crystal; case; functional; remark; result
non-crystalline In–Ga–Zn oxide with [In]:[Ga]:[Zn] = 2:1:2; O atom (bonded to 2 Ga and 2 Zn at 1.84 to 2.29 Å), quenched, defect-free, sample ID 4; DFT-r2SCAN; "such values missed their lab check; a learned potential made the glass"; "quadrupole coupling C_Q of ¹⁷O 3.09 MHz; field-gradient asymmetry η 0.56"
a-InGaZnO4 (low density, 5.53 g/cc); "In atom (bonded to 5 O; 3.73 Å from the defect) at an O vacancy holding one H (charge -1; as H on metal; the missing O was bonded to 1 In, 1 Ga and 1 Zn; nearest metals Ga at 1.8 Å, Zn at 1.9 Å, In at 2.6 Å, Ga at 2.8 Å and Ga at 3.4 Å)"; DFT-r2SCAN; "not checked against measurements; a learned potential made the glass; metals trap two of the electrons, and in HSE06 such forms are almost never as stable as charge +1; without the cell's charged background, about 0.2 eV higher per unit of positive charge; with the core hole its sign may differ"; "initial-state In 1s binding-energy shift (relative to its element's mean in the defect-free film) 0.14 eV; initial-state In 1s binding-energy shift (relative to the same atom without the defect) 0.25 eV"
ZrO2 (Pca2₁) doped with Si at 6.25% of the cation sublattice; film constrained in plane to the (001) net of the polar phase, biaxially strained by 0%, own lowest-energy orientation, alloy modeled by one Zr30Si2O64 SQS; r2SCAN+rVV10; not checked against measurements; calculated band gap (counting any defect levels) 4.3 eV
fcc Cu Σ17(410)[001] STGB with a solute In atom; X_Cu substitutional at the GB, distance to GB plane 1.1 Å, one X atom per 0.79 nm²; DFT-r2SCAN; this method missed its lab check; segregation energy from a substitutional site in bulk Cu (negative if bound) -0.30 eV